DFT results

We ran optB88-vdW//r²SCAN+rVV10 on the reaction Ru(acac)2(CO)2 → Ru(acac)2(CO)* + CO (Ru(acac)2(CO)2 = bis(acetylacetonato)dicarbonylruthenium) at a full inhibitor layer of (dimethylamino)trimethylsilane (bound by SiMe3(NMe2) + H* → SiC3H9* + C2H7N; 0.7 per nm²) on methylated amorphous SiO2 (a model of SiOCH), with 2.8 Si-CH3 and 1.4 OH per nm² (1.45 nm² cell) (remark: not checked against measurements; one patch of a glass that a learned potential made; the slab may have a lower form) and found that its transition-state energy relative to the separated reactants is 0.83 eV, its surface reaction barrier starting from the adsorbed state is 2.14 eV, its increase in TS energy caused by the inhibitor, relative to the uninhibited surface, each at its best site is 0.43 eV, its final-state energy with products adsorbed, relative to reactants at infinite separation is 0.69 eV and its reaction energy between isolated reactants and isolated products is 1.00 eV. We ran optB88-vdW//r²SCAN+rVV10 on the reaction [C4H11O3P]* + Ru(tmm)(CO)3 → [C4H11O3P]Ru(tmm)(CO)2* + CO (Ru(tmm)(CO)3 = tricarbonyl(trimethylenemethane)ruthenium) at a full inhibitor layer of butylphosphonic acid (bound by BuPO3H2 → PC4H10O3* + ½ H2; 5.7 per nm²) on pristine Ru(0001) (A = 1.57 nm² per cell) (remark: not checked against measurements; from a constrained structure, not a true saddle; the reference layer relaxed to a lower form) and found that its transition-state energy relative to the separated reactants is 6.08 eV and its surface reaction barrier starting from the adsorbed state is 6.60 eV.